Formula, Space group, System, Theory, Remark, Result
Al2AsB2Ga2P5, C2, -, hybrid DFT (HSE06), -, energy of mixing from GaAlBP3 and GaAlBAs3 in the Imm2 structure 11.30 meV/atom
Br6Li2MnTl, P-1, "(100)-oriented surface, 15.6 Å film", HSEsol, "doubtful: the cells may differ in a second way, such as a distortion that only some of them made, so their differences needn't come from the stated change", computed band gap 0.98 eV
ilmenite-type ZnTiO3, R-3, "Re substituting for Zn, 1 in 8", DFT (r2SCAN), -, lattice constant a 5.100 Å; lattice constant c 13.77 Å; mean distance from the doped site to its 6 nearest neighbours 2.054 Å; change in volume per atom 0.371 %
CaO8V2Zr, I-4m2, "(100)-oriented surface, 10.5 Å film", hybrid DFT (HSE06), -, surface energy 0.43 J/m²